Simulation summary

[r2SCAN] baddeleyite (zirconia), C–Sr defect pair (C(O)–Sr(Zr)), charge +2, at a 3-fold site of O, C1 symmetry, local vibrational mode: the 2nd highest of 3, an asymmetric O-C-O stretch (remark: the structure may be metastable in r2SCAN): proportion of the vibrational mode's kinetic energy localised on the carbon of the defect = 0.67, modal KE fraction (O neighbour, 1.32 Å from defect C) = 0.23, modal KE fraction (O neighbour, 1.30 Å from defect C) = 0.08
[ωB97M-V/SMD//B3LYP-D4] intermediate in the aqueous oxidation of the Si-Si bond of SiF3-SiH2BH3⁻ (a cluster model of boron-doped silicon) by HO2⁻, 3 further explicit waters, etchant at 1 mol/L, multistep oxidation; at this point: adduct (remark: continuum solvation is poor at so high a charge): Wiberg bond index of the Si–Si bond to the leaving group = 0.88, IAO atomic charge at the Si centre = 1.60 e, IAO charge on the leaving Si = 0.24 e, Wiberg bond order (WBO) of the new silicon–oxygen bond = 0.54
[rev-vdW-DF2] the reaction SiH3CH3* → CH3* + SiH3* on Si-terminated Mo3Si(110) precovered with 7.4 Br per nm², 1.35 nm² cell (remark: this method missed its lab check on clean surfaces' barriers; the layer rearranges into a higher form than its reference, and a lower one may exist; an adsorbed state may be short-lived): E_a,rev (from separately adsorbed products) = 0.09 eV
[RPBE on r²SCAN+rVV10 geometries] W/o-Hf₀.₅Zr₀.₅O₂/W stack in short circuit ((001)-oriented Pca2_1 film, (110)-oriented metal), 8 cation planes thick, ordered alloy, bcc W strained to fit the film, abrupt single-domain model, polarization counted from cubic fluorite, with 1 O added for each outermost cation at its top interface, at the top electrode (remark: the same calculation in r2SCAN+rVV10 missed its lab check; includes any change in the interface's bonding): switching-induced shift of the electron injection barrier (P away from minus toward the electrode) = 0.53 eV
[LDA] calcium- and germanium-codoped wurtzite GaN, with 12.5% and 12.5% of cation sites occupied, respectively, zero stress, one Ga₃₆Ca₆Ge₆N₄₈ SQS supercell, coherent switching path through the planar layered-hexagonal structure (remark: not checked against measurements): activation barrier for ferroelectric switching = 380.2 meV per formula unit, E_reversed − E_initial (dopants fixed in place) = -3.3 meV per formula unit, half of the polarisation reversal 2P_s along the c-axis = 129.9 μC/cm2
[HSE06-D3(BJ)//r²SCAN+rVV10] α-cristobalite SiO2(101) with 4.9 single silanols per nm², reaction O-Ni(EtCp)* + H2O → O-Ni(OH)* + EtCpH (co-reactant's ligand exchange; following O-H* + Ni(EtCp)2 → O-Ni(EtCp)* + EtCpH; the grafted Ni is bonded to one O and one OH of the surface), 1.63 nm² cell (remark: not checked against measurements): binding energy before reaction (negative if bound) = -0.79 eV, reaction energy from separated reactants to separated products = 0.83 eV, energy of reaction from isolated reactants to adsorbed products, before any product desorbs = 0.05 eV, ΔE_des of the gaseous product = 0.78 eV
[HSE06 on r²SCAN+rVV10 geometries] polar o-HfO₂ co-doped with cation-site La (3.12%) and anion-site H (1.56%), stress-free, one Hf₃₁LaO₆₃H SQS, homogeneous ferroelectric reversal along the tetragonal-mediated path: computed energy band gap (at the transition state) = 6.0 eV
[r²SCAN+rVV10] NiCl₂ (101̄4) with one NiCl₂ unit added, reaction NiH* + Cl* → NiHCl(g) at the added Ni atom (originally bonded to 4 Cl), cell area 1.44 nm² (remark: not checked against measurements; another spin state is close in energy): desorption energy of the etching product = 1.66 eV
[HSE06-D3(BJ)//r²SCAN+rVV10 with a ωB97M-V cluster correction] Ge(111), with one H on each top Ge atom, etch step (*Ge)GeH2(OH) + HF(g) + H2O(g) → *GeH + GeH2F(OH)(g) + H2O(g) (HF breaking the last Ge-Ge back bond, with H2O as the proton's relay), 1.25 nm² cell (remark: not checked against measurements): E_coads (both molecules before reaction, negative when bound) = -0.93 eV, reaction energy from separated reactants to separated products = -0.05 eV, ΔE_rxn from isolated reactants to adsorbed products (before desorption) = -0.61 eV, energy required to desorb both gaseous products = 0.57 eV
[r2SCAN] amorphous multicomponent oxide with In, Ga and Zn cations in a mole ratio of 1:2:1, O atom (bonded to 2 In, 1 Ga and 1 Zn; 2.65 Å from the defect) at an O vacancy (charge 0; the missing O was bonded to 1 In and 2 Ga; nearest metals Ga at 1.5 Å, Ga at 1.6 Å, In at 2.3 Å, Zn at 2.9 Å and Zn at 2.9 Å) (remark: such values missed their lab check; a learned potential made the glass): ¹⁷O NMR quadrupolar coupling parameter C_Q = -3.01 MHz, asymmetry parameter η of the electric field gradient tensor = 0.72
[CCSD(T)//ωB97X-D3(BJ) (ωB97X-V for some structures)] the gas-phase protolysis WCl6 + CH3SH → W(CH3S)Cl5 + HCl (remark: the same calculation in ωB97M-V missed its lab check on activation energies; its basis overbinds saddles with such heavy atoms, so the barrier is probably too low): ΔH‡(298 K) relative to separated reactants on the singlet surface = 80.6 kJ/mol
[r²SCAN+rVV10] CO adsorbed on bare amorphous HfO2, coverage 0.84 per nm², intact (remark: one small patch, and a learned potential made the glass): deformation energy of the surface = 0.06 eV, ΔE_def of the adsorbate = 0.00 eV, E_int between the deformed adsorbate and surface = -0.88 eV, nonlocal correlation contribution to the adsorption energy (dispersion) = -0.14 eV, ΔE_ZPE on adsorption = 0.06 eV, ω_max of the adsorbate (harmonic) = 2221 cm⁻¹